First-principles data

With r²SCAN, we obtain for ordered Sr0.5Ca0.5N [No. 12] a B/G ratio of 1.64, a longitudinal elastic wave velocity (v_l) of 5.53 km s⁻¹, a transverse elastic wave velocity v_t of 3.21 km s⁻¹, an average sound velocity of 3.56 km s⁻¹, a Θ_D of 391 K and a κ_min of 0.91 W/(m K).
With r²SCAN, we obtain for Ra3CoN3 [No. 176] (remark: One compound that might be among its lowest competing phases, RaCoN (structure by analogy, space group Pnma, with 60 atoms in its primitive cell), went uncalculated, so the energy above the hull may be too low) an energy above hull (E_hull) of 0.0 meV/atom.
With r²SCAN, we obtain for Sr2ScNpO6 [No. 14] a net magnetization of 0.00 μ_B/atom.
Calculations on K2Co3AcF12 [No. 148] with r2SCAN+U yield a Co 3d PDOS at E_F (states/eV/Co atom) of 1.54, an Ac 6d PDOS at E_F (states/eV/Ac atom) of 0.003, an Ac 5f PDOS at E_F (states/eV/Ac atom) of 0.002 and a F 2p PDOS at E_F (states/eV/F atom) of 0.067.